Computed values

ωB97M-V/SMD//B3LYP-D4 gives the first intermediate in the aqueous oxidation of the Si-Si bond of SiH2F-SiH3 (a cluster model of silicon) by HO2⁻ (3 further explicit waters, etchant at 1 mol/L, multistep oxidation; at this point: adduct) a Si(central)–Si(leaving) Wiberg index of 0.96, an intrinsic atomic orbital (IAO) charge on the Si center of 0.91 e, an IAO charge on the leaving Si of 0.33 e and a Wiberg index of the Si–O bond just formed of 0.31.
ωB97M-V//ωB97X-D3(BJ) gives gaseous Rh(SiH3)(CO)3 (name: tricarbonyl(silyl)rhodium) a change in cation energy upon geometry optimization from the neutral structure of -0.46 eV and an energy change of the anion on relaxation from the neutral geometry of -0.31 eV.
scalar-relativistic Hartree-Fock gives the isolated neutral Ti–Sn diatomic system (lowest-energy electronic solution found, vs. two non-interacting atoms) (remark: not checked against measurements) a pair interaction energy at an interatomic distance of 2 Å of 4.227 eV, a pair interaction energy at an interatomic distance of 2.2 Å of 1.488 eV and a pair interaction energy at an interatomic distance of 2.4 Å of 0.093 eV.
r²SCAN gives a Ga atom (bonded to 4 O; 3.27 Å from the defect) at interstitial H (charge -1; as H on metal; nearest metals Ga at 1.5 Å, Ga at 2.1 Å, In at 2.8 Å, Ga at 2.8 Å and In at 2.9 Å) in amorphous In-Ga oxide (In:Ga = 1:2) (remark: such values missed their lab check; a learned potential made the glass; usually not the lowest form at this charge) a ⁷¹Ga QCC (C_Q) of 13.6 MHz and an asymmetry parameter η of the electric field gradient tensor of 0.67.
PBE0-D3(BJ)/SMD//B3LYP-D4 with 12 explicit outer waters predicts that the aqueous equilibrium [Co(H2O)6]²⁺ + C3H3N2⁻ ⇌ [Co(C3H4N2)(OH)(H2O)4]⁺ + H2O (ligand, in any protonation state: pyrazole) (remark: the same calculation in ωB97M-V/SMD missed its lab check; the method's mean absolute error on like measurements is 2.2 log units) has a log10 of the complex formation constant at 25 °C of 9.1.
r²SCAN-D4//ωB97X-D3(BJ) gives the gas-phase dissociative electron attachment e⁻ + Ir(EtCp)(CO)2 → Ir(EtCp)(CO)⁻ + CO (remark: not checked against measurements) a thermochemical threshold E_th(0 K) of 1.51 eV.
HSE06+rVV10 on r²SCAN+rVV10 geometries predicts that one Cr atom on substrate-free monolayer 1H-WSe2 with one vacant W site (remark: the same calculation in r2SCAN+rVV10 missed its lab check) has an adsorption energy at the most stable site, relative to the isolated atom (positive = bound) of 8.39 eV and an energy change from an adatom on the pristine sheet to the most stable site of -7.64 eV.
DD-r²SCAN predicts that Hg at the Zr position in monoclinic zirconium oxide (total magnetic moment 1 μB for q = +1 and 0 μB for q = 0, metastable configuration at q = +1) (remark: the host also self-traps holes; such values missed their lab check) has a photon energy of vertical emission on hole capture at charge 0, if radiative of 0.39 eV and a vertical excitation energy from the VBM to the defect level, initial charge state +1 of 2.30 eV.
scalar-relativistic ωB97M-V predicts that the isolated neutral Cu–Tc diatomic system (lowest-lying state found, unrestricted orbitals) (remark: unlike r2SCAN's) has a 2M_S at R = 0.35 Å of 0.00, a 2M_S at R = 0.5 Å of 0.00, a 2M_S at R = 1.5 Å of 2 and a 2M_S at R = 2.2 Å of 4.
DD-r²SCAN gives Ag at the Ti position in rutile (titania) (M_tot = 0 μ_B at q = +1, M_tot = 1 μ_B at q = 0) (remark: the same atoms are lower as another defect; depends on the cell's size; from an extrapolated curve; such barriers missed their lab check, and real ones can be far lower) a classical barrier to electron trapping by the defect in charge state +1, from configuration-coordinate curves of 0.98 eV.
ωB97M-V//ωB97X-D3(BJ) gives gaseous MoO2Cl(OH) (name: chloro(hydroxo)dioxomolybdenum) a proportion of Mo 4d character in the extra electron's orbital in the optimised anion structure of 63 %, a proportion of O 2p character in the extra electron's orbital in the optimised anion structure of 19 %, a proportion of Cl 3p character in the extra electron's orbital in the optimised anion structure of 7 %, a fraction of the relaxed anion's excess-electron orbital outside the occupied free-atom shells of 5 % and a r.m.s. radius of the attached electron's orbital in the geometry-optimised anion of 1.5 Å.
rev-vdW-DF2 predicts that NH on the (111) surface of nickel (remark: this method missed its lab check) has a formation energy with NH3(g) and H2(g) as reference states of -0.25 eV.
r²SCAN+rVV10 predicts that tetrakis(dimethylamido)hafnium adsorbed on a full inhibitor layer of (dimethylamino)trimethylsilane (bound by SiMe3(NMe2) → SiC5H14N* + ½ H2; 1.8 per nm²) on clean Pt(111) (surface cell area 1.67 nm²) (remark: not checked against measurements) has a molecular adsorption energy, E(surface + molecule) − E(surface) − E(molecule) of -0.79 eV.
HSE06+rVV10 on r²SCAN+rVV10 geometries gives isolated Ni atom on substrate-free 1T-HfS2 single layer with a cross-layer S vacancy pair on nearest-neighbour top and bottom sites (initial adsorption site, periodic layer of 46 atoms per supercell) (remark: the spin state depends on the k-mesh) a highest occupied molecular orbital (HOMO) energy with respect to the vacuum on the atom's side of the sheet of -5.11 eV and a lowest unoccupied level relative to vacuum on the atom side of -4.83 eV.
r²SCAN on r²SCAN+rVV10 geometries gives a surface Ru atom (bonded to H and 9 Ru; level with the adsorbate-free surface's top heavy atom; one of 3 alike) beside the adsorbed product of the step aniline → NHPh* + H* (aniline dissociates at a bond to H) on bare Ru(0001) (coverage 0.99 per nm²) (remark: the product may have lower forms) a Bader charge on Ru in the ground state of 0.02 e, a Ru Bader charge (core-hole state, incl. hole charge) of -0.27 e and a full span of initial-state Ru 3d5/2 XPS shifts within the set of like atoms (highest − lowest) of 0.09 eV.
optB88-vdW//rev-vdW-DF2 predicts that Mo((CH3)3CN)2(N(CH3)2)2 adsorbed on Mo(110) precovered with 2.3 (CH3)3CN per nm² (supercell area of 1.75 nm²) (remark: the same calculation in rev-vdW-DF2 missed its lab check on clean surfaces) has an E_ad (negative = bound) of -1.72 eV and an adsorption energy penalty vs. the clean surface (positive = weaker binding) of 2.96 eV.
ωB97M-V/SMD//B3LYP-D4 predicts that the second transition state in the aqueous cleavage of the Si-H bond of Si(GeH3)3-H (a cluster model of SiGe) by OH⁻ (3 further explicit waters, etchant at 1 mol/L, associative path; at this point: Si-H breaks) has a Si-H Wiberg bond order (bond to the leaving group) of 0.17, an intrinsic atomic orbital (IAO) charge on the Si center of 0.61 e and an IAO charge on the leaving H of -0.46 e.
r²SCAN gives a B–H defect pair (B_Al–H_i) in w-aluminium nitride (in the q = -1 charge state) a Bader charge of one N atom 3.5 Å from the defect center of -2.31 e, a Bader charge of one N atom 3.8 Å from the defect center of -2.40 e, an average Bader charge of 3 Al atoms 4.3 Å from the defect center of 2.40 e and an average Bader charge of 2 N atoms 5.6 Å from the defect center of -2.40 e.
PBE0-D3(BJ) gives gaseous GeCl2(CO) a Ge-Cl bond length (central atom to ligand) of 2.207 Å, a Ge-C bond length (central atom to ligand) of 2.658 Å, an IAO partial charge of the central Ge atom of 0.57 e and a Bader partial charge on the Ge centre of 1.15 e.
HSE06 (partly with r²SCAN force constants) + T-matrix and Boltzmann transport predicts that W at the Hf position in monoclinic hafnium dioxide (defect charge +2, conc. 1E20 cm-3, temp. 300 K, relaxation-time approx., w/o free-carrier scattering) (remark: the same calculation in r2SCAN missed its lab check on dopants that give free carriers; the defect's scattering is probably a little low; the change in the bonds probably reaches beyond the atoms calculated; the host's anharmonic force constants fit less well than usual) has a phonon frequency at 50% cumulative lattice thermal conductivity of 2.2 THz and a phonon mean free path (MFP) at which cumulative κ reaches 50% of the total of 43 nm.
B3LYP-D4/C-PCM with 12 explicit outer waters gives [Rh(OH)2(H2O)4]⁺(aq) (six-coordinate octahedral, total spin 0) a Rh–O(H) bond length (avg.) of 2.011 Å, an average Rh–O distance to the coordinated water molecules of 2.087 Å, an average hydrogen-bond number ⟨N_HB⟩ (donor: solute, acceptor: outer waters) of 9.7 and a mean H-bond count with outer waters (solute as acceptor) of 5.7.
ωB97M-V//ωB97X-D3(BJ) predicts that gaseous YH2⁻ (anion of: yttrium dihydride) has a lowest-energy spin multiplicity of 1.
PBE0-D3(BJ)//ωB97X-D3(BJ) predicts that the gas-phase insertion reaction of SiH2 with SiH(CH3)3 giving CH3Si(CH3)2SiH3 has a 298 K reaction enthalpy of -244.7 kJ mol⁻¹.
r²SCAN predicts that a Li–vacancy defect pair (Li_Ga–V_N) in hexagonal gallium(III) nitride (M_tot = 0 μ_B at q = +1, M_tot = 1 μ_B at q = 0) (remark: one charge is never the lowest (negative U)) has a mass-weighted atomic displacement between the relaxed +1 and 0 charge states of 4.03 amu^½ Å and a largest shift in atomic position between the relaxed +1 and 0 charge states of 0.27 Å.